Computed values

Calculations on NbSi2 [P6222] (C40 structure, in tension along [0001], other stresses relaxed) with r²SCAN (remark: past the first instability in r2SCAN) yield a strain perpendicular to both the pulling direction and [2-1-10] at 17.5% axial extension of -2.5 %, a strain perpendicular to both the pulling direction and [2-1-10] at 20% axial extension of -2.8 % and a strain perpendicular to both the pulling direction and [2-1-10] at 22.5% axial extension of -3.1 %.
With r²SCAN+rVV10, we obtain for a rearranged form of fluorinated hexagonal La2O3(0001), with F, after replacing 5.0 O per nm² by 2 F each (1.20 nm² cell) an average Bader charge of added F bonded to 3 La, at least one of which lies more than 0.6 Å above it of -0.80 e and a d_avg(F–La) for introduced F bound to 3 La (the highest of them more than 0.6 Å above that F) of 2.466 Å.
With HSE, we obtain for an O atom (bonded to 3 Hf at 2.06 to 2.40 Å; 1.9 Å from the defect's centre; 1.6 Å into the amorphous HfO2 from the interface) at an O vacancy (charge +2; at the interface) in a stack of a-HfO2/a-In2O3 stack (remark: one small model of the interface; includes a wider rearrangement of the stack) a q_IAO(O) in the ground state of -0.82 e.
Calculations on Ge on Al's site in RhAl [Pm-3m] (rich limits set by the pure elements or spontaneous vacancies, ignoring other compounds) with RPBE on r²SCAN geometries (remark: not checked against measurements) yield a Ge impurity formation energy in the Rh-rich limit, referenced to bulk Ge of -0.10 eV and a Ge impurity formation energy in the Al-rich limit, referenced to bulk Ge of 1.48 eV.
Calculations on vacancy-assisted Al migration in RuSi [Pm-3m, cubic] (on Ru's site, paired with a vacancy of Ru, rich limits set by the pure elements or spontaneous vacancies, ignoring other compounds) with r²SCAN (remark: this method missed its lab check; may not be converged with the cell's size; an upper bound; diffusion in real samples may be far faster) yield a Q with thermal equilibrium vacancies (Ru-rich limit) of 4.62 eV and a Q with thermal equilibrium vacancies (Si-rich limit) of 4.35 eV.
With B3LYP-D4/C-PCM, we obtain for the first transition state in the aqueous cleavage of the Si-O bond of Si(CH3)(OH)2-OSiH3 (a cluster model of a low-k organosilicate) by F⁻ (1 further explicit water, etchant at 1 mol/L, associative path; at this point: Si-F forms) an interatomic distance r(Si-O) for the bond to the departing group of 1.691 Å, an imaginary frequency (absolute value) of 145 cm^-1, a r(Si–F, forming) of 2.209 Å and an angle between the forming bond and the leaving-group bond of 174 °.
Calculations on Be on B's site next to C on N's site in BN [F-43m] (charge 0, atom: Be with 3 N at 1.59 Å and 1 C at 2.04 Å, part of the defect) with r²SCAN yield a ground-state partial charge on beryllium from Bader analysis of 1.66 e.
Calculations on interstitial H in cubic Y2O3 [Ia-3, cubic] (net spin 1 μB at charge 0 and 0 μB at charge -1, in a metastable form at charge 0) with DD-r²SCAN (remark: one charge is never the lowest (negative U); the host also self-traps holes; such values missed their lab check) yield a vertical emission energy for radiative hole capture at charge state -1 of 1.08 eV and a vertical photoionization energy for hole emission from charge state 0 of 4.11 eV.
With LC-ωPBE-D3(BJ)/SMD//B3LYP-D4, we obtain for Si–N bond cleavage by aqueous HF2⁻ in the silicon nitride cluster model Si(NHSiH3)F2-NHSiH3 (3 further explicit waters, etchant at 1 mol/L, associative path) (remark: this method missed its lab check) a ΔG(INT3, adduct) vs. separated reactants at 25 °C of 4.2 kJ mol⁻¹.
With r²SCAN, we obtain for the F-43m phase of AlSb with Mg-for-Al substitution at 6.25% of the Al positions (doping level 1.1×10²¹ cm⁻³) (periodic array of neutral dopants, at the undoped r2SCAN+rVV10 lattice, no spin-orbit coupling) (remark: not checked against measurements) a dopant scattering strength for holes 0.22 eV from the band edge at scattering vector 0.72 Å⁻¹, as rms matrix element times cell volume of 79 eV Å³.
Calculations on the etch reaction GaF3(s) + HBr(g) → GaF2Br(g) + HF(g) of bulk crystalline GaF3 [R-3c] with HSE06-D3(BJ)//r²SCAN+rVV10 (remark: only r2SCAN+rVV10 has a lab check's verdict) yield an overall reaction energy, normalised to the number of atoms removed of 1.90 eV.
Calculations on the ligand transfer F* + SiHCl(CH3)2 → H* + SiFCl(CH3)2, which hands H to a top Al atom (originally bonded to 2 O and 2 F) on fluorinated α-Al2O3(0001) with 10.2 F/nm² (1.37 nm² cell) with transition-state theory on HSE06-D3(BJ)//r²SCAN+rVV10 (remark: r2SCAN+rVV10 missed its lab check on barriers; the starting site has a lower form) yield a log10(rate/s⁻¹) per free site, from the gas at 1 Torr and 150 °C of -2.9, a log10(rate/s⁻¹) per free site, from the gas at 1 Torr and 250 °C of -2.3, a log10(rate/s⁻¹) per free site, from the gas at 1 Torr and 350 °C of -1.9, a log10 k_ads→TS (s⁻¹) at 150 °C, adsorbed state as reactant of 3.0, a log10 k_ads→TS (s⁻¹) at 250 °C, adsorbed state as reactant of 4.6 and a log10 k_ads→TS (s⁻¹) at 350 °C, adsorbed state as reactant of 5.7.
Calculations on randomly placed In atoms on Al sites in Al [Fm-3m, cubic] (25.0 per 100 lattice sites, atoms at rest, averaged over directions) with r²SCAN + Kubo-Greenwood on PBEsol geometries (remark: a cell changed shape, which a film might not allow) yield a ρ_res of 5.7 μΩ-cm and a residual resistivity per unit defect concentration of 0.23 μΩ cm per % of sites.
With rev-vdW-DF2, we obtain for the band of the O-H stretch of hydrogen-bonded OH bonded to two Hf (3 modes per cell) at the reacting site before the step O-H* + MoO2Cl2 → O-MoO2Cl* + HCl on hydroxylated monoclinic HfO2(001), with 7.6 bridging OH per nm² (1.1 nm² cell) a mean bond distance of the stretching bonds of 0.995 Å.
With r²SCAN with a full core hole, we obtain for an O atom (neighbours Zn at 1.91 Å (which has 4 O), In at 2.07 Å (4 O), In at 2.20 Å (5 O); 2.87 Å from the defect) at an O vacancy (charge 0; the missing O was bonded to 3 In; nearest metals In at 1.8 Å, In at 1.9 Å, In at 2.3 Å, Ga at 3.2 Å and Zn at 3.6 Å) in low-density non-crystalline InGaZnO4 (mass density 4.75 g/cm³) (1 eV broadening, energy scale calibrated to ZnO's measured peak) (remark: not checked against measurements; a learned potential made the glass) an oxygen K-edge photoabsorption cross section at peak 1 of 4 of 0.57 Mb, an absolute height of the 2nd of 4 peaks in the oxygen K-edge absorption spectrum of 0.78 Mb, an O K-edge XANES peak cross-section (peak 3 of 4) of 0.62 Mb and a cross section at the 4th of 4 maxima in the O K-edge XANES of 0.44 Mb.
With r²SCAN, we obtain for an O atom (of a hydroxyl; neighbours Ga at 1.88 Å (which has 5 O), Zn at 2.02 Å (4 O); H at 0.994 Å; 0.99 Å from the defect) at interstitial H (charge +1; as a hydroxyl; nearest metals Zn at 2.2 Å, Ga at 2.3 Å, Zn at 2.4 Å, Zn at 2.6 Å and Ga at 2.6 Å) in non-crystalline Ga-Zn oxide of metal composition Ga:Zn = 1:1 (remark: not checked against measurements; a learned potential made the glass; without the cell's charged background, about 0.2 eV higher per unit of positive charge; with the core hole its sign may differ) an O 1s binding energy shift without final-state effects, relative to the O average in the defect-free film of 0.24 eV and an initial-state oxygen 1s core-electron binding energy minus that of the same atom without the defect of 0.91 eV.
Calculations on an F atom (bonded to B; one of 2 alike) of intact adsorbed BF3 on bare (101) surface of anatase TiO2 (coverage 0.86 per nm²) with HSE06 ΔSCF on r²SCAN+rVV10 geometries (remark: its lab check passed, but had no case like this) yield a F 1s core-level binding energy (CLBE, from the surface's pre-adsorption vacuum level, aligned to one measured peak) of 690.92 eV.
Calculations on an O atom (bonded to 4 In; 2.99 Å from the defect) at an O vacancy (charge +2; the missing O was bonded to 3 In and 1 Ga; nearest metals Ga at 2.0 Å, In at 2.3 Å, In at 2.4 Å, In at 2.9 Å and In at 3.5 Å) in amorphous InGaZnO_x (In/Ga/Zn molar ratio 10/1/1) with r²SCAN (remark: not checked against measurements; a learned potential made the glass; includes a lasting rearrangement of the glass; without the cell's charged background, about 0.2 eV higher per unit of positive charge; with the core hole its sign may differ) yield an O 1s binding energy shift without final-state effects, relative to the O average in the defect-free film of 0.07 eV and an initial-state oxygen 1s core-electron binding energy minus that of the same atom without the defect of -0.17 eV.
Calculations on the TS of the addition reaction OsO4(g) + CH3OH(g) → OsO3(CH3O)(OH)(g) (singlet path) with ωB97X-D3(BJ) yield a H···O separation in the bond undergoing cleavage of 1.30 Å, a Mayer bond order for the H-O bond being cleaved of 0.37, a length of the developing osmium–oxygen bond of 2.15 Å, an Os–O Mayer bond order (forming bond) of 0.52, a length of the developing hydrogen–oxygen bond of 1.14 Å and a H–O Mayer bond order (forming bond) of 0.58.
Calculations on IrCp adsorbed on Ir(111) precovered with 3.9 N per nm² (1.03 nm² cell) with RPBE//rev-vdW-DF2 (remark: the same calculation in rev-vdW-DF2 missed its lab check on clean surfaces) yield a formation energy (reference species: Ir(s), CH4(g), H2(g)) of 6.29 eV and a change in adsorption energy relative to the clean surface (positive = weaker binding) of 0.23 eV.
With ωB97M-V/C-PCM//B3LYP-D4, we obtain for the aqueous cleavage of the Si-O bond of Si(CH=CH2)(CH3)2-OSiH3 (a cluster model of a silylated oxide or low-k film) by water (3 further explicit waters, in pure water, direct path with no adduct) (remark: this method missed its lab check) a Gibbs free energy barrier at 25 °C (largest rise from the reactants or any preceding minimum) of 152.8 kJ mol⁻¹ and a log10 of the reaction rate per bond in 1/s from the Eyring equation for pure water at 25 °C of -14.0.
With DD-PBE0 on HSE06 geometries, we obtain for N replacing O adjacent to a vacant O site in rock-salt MgO (charge 0, spin 1/2, about C2v symmetry, nucleus: O with 6 Mg at 2.06 to 2.14 Å, 3.68 Å from the atom with the most spin, mean of 4 alike) an isotropic ¹⁷O hyperfine constant A_iso of -8.11 MHz, an electron–nuclear dipolar coupling constant T for ¹⁷O (A∥ = A_iso + 2T) of -2.02 MHz, a ¹⁷O quadrupole coupling constant of 0.71 MHz and a spin density integrated over the atom's Voronoi cell of 0.012 electrons.
Calculations on Li replacing Ga adjacent to Ti replacing Ga in monoclinic Ga2O3 (charge 0, spin 1/2, on the Ga site with 4 O at a mean 1.84 Å and the Ga site with 6 O at a mean 2.00 Å, about C1 symmetry, nucleus: Ga with 4 O at 1.82 to 1.89 Å, 1.89 Å from the atom with the most spin) with r²SCAN on HSE06 geometries yield an e²qQ/h for ⁶⁹Ga of -21.9 MHz and a spin density integrated over the atom's Voronoi cell of -0.007 electrons.
Calculations on an In atom (bonded to 6 O; 4.00 Å from the defect) at an O vacancy (charge 0; the missing O was bonded to 1 In, 1 Ga and 1 Zn; nearest metals Ga at 1.7 Å, Zn at 1.8 Å, Zn at 2.6 Å, In at 2.9 Å and Ga at 3.7 Å) in amorphous In-Ga-Zn oxide (In:Ga:Zn = 2:1:2) with LAK on r²SCAN geometries (remark: such values missed their lab check, which had only other elements; a learned potential made the glass) yield a ¹¹⁵In quadrupolar coupling constant C_Q of -171 MHz.
With r²SCAN-D4/SMD//B3LYP-D4 with no outer waters, we obtain for the aqueous conversion of [Pb(SO4)(OH)(H2O)]⁻ (distorted trigonal pyramidal, singlet, ligand bound by 1 sulfuryl O) to [Pb(SO4)(OH)(H2O)2]⁻ (seesaw, singlet, ligand bound by 1 sulfuryl O) (balanced by liquid water; ligand, in any protonation state: sulfate) (remark: not checked against measurements) a standard free energy change ΔG° at 25 °C of 10.9 kJ mol⁻¹.
Calculations on Li migration by the vacancy mechanism in TiC [Fm-3m] (on Ti's site, paired with a vacancy of Ti) with optB86b-vdW on r²SCAN geometries (remark: the same calculation in r2SCAN missed its lab check; a lower path may be missing) yield a diffusion activation energy at constant vacancy concentration of 3.28 eV.
With LC-ωPBE-D3(BJ)/SMD//B3LYP-D4, we obtain for the aqueous oxidation of the Si-H bond of Si-H at a corner of a ten-atom cage cut from silicon and capped with H, as on a (111) face (a cluster model of silicon) by H2SO5 (3 further explicit waters, etchant at 1 mol/L, its parts already together, one-step oxidation) (remark: this method missed its lab check) a reactant-complex free energy at 25 °C, referenced to the free reactants of 24.4 kJ mol⁻¹, a transition-state Gibbs free energy relative to separated reactants, Si-O and H-O formation, Si-H and O-O cleavage and H transfer at 25 °C of 150.5 kJ mol⁻¹ and a Gibbs free energy change from the separated reactants to the product complex at 25 °C of -405.1 kJ mol⁻¹.
With LAK ΔSCF on r²SCAN geometries, we obtain for an N atom (bonded to 6 Ti at 1.97 to 2.46 Å; 2.1 Å from the defect's centre; 4.0 Å into the electrode from the electrode's other outer plane) at interstitial O (3.2 Å into the electrode from the electrode's outer plane) in a stack of TiN(001)–amorphous HfO2–TiN(001) junction (remark: atoms' shifts narrowly missed their lab check; one small model of the interface; the stack has a lower, rebuilt form) a Fermi-level-referenced N 1s binding energy (calibrated with one measured line) of 396.25 eV and a N 1s BE shift vs. the mean BE inside the defect-free electrode of -0.81 eV.
With PBEsol ΔSCF on r²SCAN+rVV10 geometries, we obtain for a surface O atom (bonded to H and 3 In; donating an H bond to O; 0.9 Å below the adsorbate-free surface's top heavy atom) beside reacted acetylacetone (enol) (split into C5H7O2 (on In) and H (on O)) on fluorinated bixbyite In2O3(111), with 3.4 bridging F per nm² (coverage 0.56 per nm²) (remark: its lab check passed, but had no case like this; other products may be lower) an O 1s core-level binding energy (CLBE, from the surface's pre-adsorption vacuum level, aligned to one measured peak) of 537.54 eV and an EB(O 1s) − EB(substrate O 1s) of 1.95 eV.
With r²SCAN on HSE06 geometries, we obtain for Mg on Al's site next to Mg on Al's site in wurtzite AlN [P63mc] (charge +1, spin 3/2, about C1 symmetry, nucleus: N with 3 Al at 1.90 to 1.94 Å and 1 Mg at 2.13 Å, 3.46 Å from the atom with the most spin) (remark: in a test radical the isotropic part was over 25% off the all-electron value) a ¹⁴N Fermi contact hyperfine constant of 10.2 MHz and a dipolar hyperfine coupling T of ¹⁴N (A∥ = A_iso + 2T) of 9.00 MHz.
With DFT-LDA, we obtain for strontium-doped tetragonal ZrO2 (P42/nmc), 3.12% of cation sites, with O vacancies on 1.56% (compensating) plus 3.12% (uncompensated) of O sites (stress-free, one quasi-random Zr31SrO61 cell) (remark: the same calculation in r2SCAN+rVV10 missed its lab check) an εr^S (static, mean) of 43.7, an ε_min^S (static, smallest principal value) of 23.0, an ε2^S (static, ε1^S ≤ ε2^S ≤ ε3^S, principal values) of 53.7 and a largest principal static dielectric constant at fixed strain of 54.3.
Calculations on the reaction SiH2CH3* → SiH(CH3)* + H* (decomposition of an adsorbed fragment; the group's H moves to a surface Ge atom that is bonded to its site, and its Si atom bonds to a surface Ge atom that is bonded to its site) at neighbouring atoms of two dimers in one row (Ge-SiH2CH3 and Ge-H) on otherwise uncovered germanium (001) surface with 2×1 periodicity (2.56 nm² cell) with RPBE//r²SCAN+rVV10 (remark: r2SCAN+rVV10 missed its lab check on barriers; a state with two lone dangling bonds may have a lower, spin-polarized form; the reference surface relaxed to a lower form) yield a forward reaction barrier, Ea,fwd of 0.67 eV and an activation energy of the reverse reaction of 0.16 eV.